Calculations on Hf1 O4 V1 in I-4m2 with PBE+U yield a net spin moment of 0.17 μB per atom.
Calculations on Bi1 Fe1 La1 O6 Sc1 in R3 (+1.5% [0001] uniaxial strain) with PBE0 (remark: not the ground state) yield a net spin moment of 0.50 μB per atom.
With PBE+U, we obtain for Mn1 O7 Sr3 Ta1 in Aea2 a net spin moment of 0.33 μB per atom.
Calculations on Fe5 Ir1 Rh4 in P4/m with DFT (PBEsol) yield a net spin moment of 2.12 μB per atom.
Calculations on B2 TiCu in Pm-3m with r2SCAN meta-GGA yield a net spin moment of 0.48 μB per atom.
With revPBE, we obtain for Co1 Ni1 W2 in P4/mmm (remark: not the ground state) a net spin moment of 0.19 μB per atom.
With DFT-LDA, we obtain for Ir1 Mn1 in P4/mmm (+3% [110] uniaxial strain) (remark: doubtful) a net spin moment of 0.39 μB per atom.
With LDA (VWN), we obtain for Mn1 Ni2 Pt1 in Cmmm (remark: not the ground state) a net spin moment of 1.19 μB per atom.
As measured, Co1 Ge1 Mn1 (P63/mmc) has a saturation moment per atom of 0.92 μB (Ni2In type, approximate). With r2SCAN meta-GGA, we obtain for Co1 Ge1 Mn1 in P6<sub>3</sub>/mmc a net spin moment of 1.45 μB per atom.
With revPBE, we obtain for Hf2 O8 Ti1 W1 in Pm (ε<sub>biax</sub> = -2.4% in the (001) plane) a net spin moment of 0.06 μB per atom.
Calculations on FePtB in Cm with DFT (PBE) yield a net spin moment of 0.78 μB per atom.
Measurements on unstrained Fe2 O3 (γ (cubic, spinel type), Fd-3m) find a saturation moment per atom of 0.478 μB (at saturation). Calculations on Fe2 O3 in R-3c (ε<sub>biax</sub> = -3% in the (0001) plane) with WC yield a net spin moment of 0.40 μB per atom.
Calculations on Au7 Fe1 in I4/mmm (+2% [110] uniaxial strain) with DFT (PBEsol) yield a net spin moment of 0.00 μB per atom.
With DFT (PBE), we obtain for NbVO4 in I41md (-4.5% uniaxial strain along [001]) a net spin moment of 0.30 μB per atom.
With r2SCAN+D3(BJ), we obtain for Cl1 O1 V1 in Pmmn ((001) plane strained biaxially by -2.4%, remaining dimensions unchanged) a net spin moment of 0.67 μB per atom.
When Co (Fm-3m) is measured, the saturation moment per atom is 1.7 μB (fcc, approximate value). Calculations on Co in Fm-3m with DFT (PBEsol) yield a net spin moment of 1.63 μB per atom.
With DFT (PBEsol), we obtain for a two-dimensional crystal of Fe1 Te1 a net spin moment of 0.97 μB per atom.
Calculations on K6 O7 Ti1 V1 in Pc with PBE+U yield a net spin moment of 0.07 μB per atom.
Calculations on Ni1 P1 S3 in C2/m (+1.2% [010] uniaxial strain) with DFT-LDA (remark: not the ground state) yield a net spin moment of 0.00 μB per atom.
Calculations on Fe1 Mn1 Ni6 in P4/mmm ((001) plane strained biaxially by +1.6%, remaining dimensions unchanged) with DFT-LDA yield a net spin moment of 1.11 μB per atom.
Calculations on CoMn3Te4 in C2/m with optB88-vdW yield a net spin moment of 0.33 μB per atom.
With revPBE, we obtain for Br6 Cs2 Pb1 V1 in Fm-3m a net spin moment of 0.30 μB per atom.
Calculations on Bi1 Fe2 P1 in P-6m2 (at a pressure of 2.5 GPa) with DFT (PBE) (remark: doubtful) yield a net spin moment of 0.49 μB per atom.
With PBE+U, we obtain for Ca2Ti4V2O13 in C2/m a net spin moment of 0.19 μB per atom.
With DFT (PBE), we obtain for Nb3 Ni13 V2 in Cmmm a net spin moment of 0.00 μB per atom.
With DFT (PBE), we obtain for Co4 Ge1 Mn2 Sb1 in R-3m a net spin moment of 1.37 μB per atom.
With DFT (PBEsol), we obtain for Co1 Ge1 Mg1 O4 in Imma (ε<sub>biax</sub> = -0.5% in the (010) plane) a net spin moment of 0.00 μB per atom.
In experiments on Ni1 Pt1 (disordered, Fm-3m), the saturation moment per atom is 0.25 μB (disordered, vibrating sample magnetometer). With DFT (PBEsol), we obtain for Ni1 Pt1 in P-6m2 a net spin moment of 0.53 μB per atom.
Calculations on Al1 Co4 Fe2 In1 in R-3m (ε<sub>biax</sub> = +2.4% in the (0001) plane) with DFT (PBE) yield a net spin moment of 1.27 μB per atom.
Calculations on Cu2 Fe1 Se4 Sn1 in I-42m (ε<sub>biax</sub> = +1% in the (001) plane) with HSE03 yield a net spin moment of 0.00 μB per atom.
Calculations on a two-dimensional crystal of S2 V1 with DFT-LDA (remark: doubtful) yield a net spin moment of 0.00 μB per atom.
With rSCAN, we obtain for CuAlCr4S8 in F-43m (+2% biaxial strain in the (111) plane) a net spin moment of 0.86 μB per atom.